Calculated properties

| compound | space group | case | theory | remark | result |
|---|---|---|---|---|---|
| pristine TiN(100) after an uptake of 5.6 H atoms nm⁻² | - | recoil ejection of TiH from the surface, kick along the outward normal to the group TiH as a whole with ligands that it shared with its neighbours, which has 4 Ti-N and 3 H-Ti bonds to the surface and whose Ti lies 2.37 Å below the highest atom, 0.71 nm² cell at 0 K, one trajectory after a recoil of 9.044 eV | r²SCAN molecular dynamics | - | E_kin,⊥(TiH) at t = 97.67 fs 0.90 eV; E_kin,⊥(TiH) at t = 127.53 fs 0.59 eV; E_kin,⊥(TiH) at t = 161.4 fs 0.48 eV |
| non-crystalline In–Ga–Zn oxide with [In]:[Ga]:[Zn] = 1:4:1 | - | O atom (bonded to 3 Ga; 2.62 Å from the defect) at interstitial H (charge -1; as a hydroxyl; nearest metals Zn at 2.4 Å, Ga at 2.4 Å, Ga at 2.4 Å, Ga at 2.5 Å and Ga at 2.7 Å) | r2SCAN meta-GGA | not checked against measurements; a learned potential made the glass; metals trap two of the electrons, and in HSE06 such forms are almost never as stable as charge +1; includes a lasting rearrangement of the glass; without the cell's charged background, about 0.2 eV higher per unit of positive charge; with the core hole its sign may differ | initial-state O 1s binding energy relative to the average for oxygen in the defect-free film 0.26 eV; O 1s binding energy shift in the initial-state approximation, relative to the same atom without the defect 0.28 eV |
| w-Zn0.67Mg0.33O with 12.5% Sc and 6.25% compensating vacancies on the cation sublattice | - | stress-free, one quasi-random Zn23Mg16Sc6O48 cell | GGA-PBEsol | not checked against measurements | v_L along c at constant D 5.62 km s⁻¹ |
| amorphous In-Zn oxide (In:Zn = 1:5) | - | In atom (bonded to 5 O; 2.44 Å from the defect) at an O vacancy (charge +2; the missing O was bonded to 2 In and 2 Zn; nearest metals Zn at 2.0 Å, In at 2.4 Å, Zn at 2.6 Å, In at 2.9 Å and Zn at 3.3 Å) | r2SCAN meta-GGA | not checked against measurements; a learned potential made the glass; without the cell's charged background, about 0.2 eV higher per unit of positive charge; with the core hole its sign may differ | initial-state In 1s binding energy relative to the average for indium in the defect-free film 0.35 eV; In 1s binding energy shift in the initial-state approximation, relative to the same atom without the defect -0.04 eV |
| the reaction CoCp2* → Co(Cp)* + (Cp)* on Co/Si-terminated CoSi(100) precovered with 6.4 Cl per nm² | - | 1.56 nm² cell | optB88-vdW//rev-vdW-DF2 | the same calculation in rev-vdW-DF2 missed its lab check on clean surfaces' barriers; the clean surface's value is doubtful; DFT didn't follow the whole path; it binds differently on the clean surface | change in transition-state energy from the clean surface, with both energies relative to the gas 0.16 eV |
| amorphous InGaO_x (In/Ga = 2/1) | - | In atom (with a share of the trapped electrons; neighbours O at 2.16, 2.19, 2.26, 2.29 and 2.35 Å; nearest metal In at 2.75 Å; 2.08 Å from the defect) at an O vacancy (charge 0; the missing O was bonded to 4 In; nearest metals In at 1.8 Å, In at 2.1 Å, In at 2.3 Å, In at 2.7 Å and Ga at 3.7 Å) | r2SCAN meta-GGA | not checked against measurements; a learned potential made the glass; with the core hole its sign may differ | initial-state In 1s binding energy relative to the average for indium in the defect-free film 0.17 eV; In 1s binding energy shift in the initial-state approximation, relative to the same atom without the defect 0.24 eV |
| HfZrO4 | P-1 | interstitial K atom, an ordered alloy | G0W0 from r²SCAN + r²SCAN relaxation energies | a lower state may be missing; the host's gap may be too narrow; the carriers probably lie mostly on the host's atoms; not converged with the cell's size; not checked against measurements | transition level ε(+1/0) measured from the VBM 5.06 eV |
| bare Au(111) | - | ordered monolayer of the amine C12H27N (R-NH2 → RNH2*, R = dodecyl), 4.58 molecules per nm², 1 per cell | rev-vdW-DF2 | this kind of calculation missed its lab check; such tilts were far too large; without the herringbone reconstruction | angle between the chain axis and the surface normal 37 degrees |
| short-circuited RuO2(100)/Pca2_1-Hf0.5Zr0.5O2(001)/RuO2(100) heterostructure with each electrode terminated by its O plane | - | 8 cation planes thick, ordered alloy, rutile RuO2 strained to fit the film, abrupt single-domain model, polarization counted from cubic fluorite, with 1 O added for each outermost cation at its top interface, polarized toward the top interface | TASK on r²SCAN+rVV10 geometries | not checked against measurements; carriers spilled into the film in r2SCAN+rVV10, so barriers and fields reflect a pinned band edge, not the interface; sensitive to spin in the reference capacitor; the reference film became distorted at an interface | change in electron barrier height at the top interface relative to the stoichiometric interface 3.34 eV |
| thermal Cu ALD on a Cu(111) surface with [Cu(Me-amd)]2 as precursor and CH3CH(CH3)OH as co-reactant | - | doses: 10 Pa for 2 s then 100 Pa for 10 s, with 5 s purges, Me-amd: N,N'-dimethylacetamidinate | a mean-field microkinetic model on optB88-vdW//rev-vdW-DF2 (worse than guessing on published processes) | this model missed its lab check; the precursor already loosens a ligand as it lands; the model has no sink for the precursor's carbon, so any that stays limits growth; unlimited, CVD-like growth from an endless supply of gas | net GPC (Cu, 100 °C) 0.34 atoms/nm²; net GPC (Cu, 200 °C) 33 atoms/nm²; net GPC (Cu, 300 °C) 5800 atoms/nm²; net GPC (Cu, 400 °C) 170000 atoms/nm² |
| ScAl | Pm-3m | vacancy-mediated Ca diffusion, on Sc's site, paired with a vacancy of Sc | r2SCAN meta-GGA | not checked against measurements; the whole cell distorts, so it may depend on the cell's size; an upper bound; activation energies built on it missed their lab check | migration barrier in all three dimensions 1.78 eV; highest saddle-point energy for solute jumps, relative to the most stable solute–vacancy pair 1.30 eV |
| ZB GaAs | - | interstitial B atom, charge -1, no free-carrier scattering, 1e20 defects/cm³, 300 K, relaxation-time approximation | PBEsol (partly with r²SCAN force constants) + T-matrix and Boltzmann transport | the same calculation in r2SCAN missed its lab check on dopants that give free carriers; the defect's scattering is probably a little low; from a small supercell, whose images affect the defect strongly | phonon frequency f_50 at 50% of the accumulated κ_ph 0.99 THz; mean free path below which phonons carry 50% of the heat 210 nm |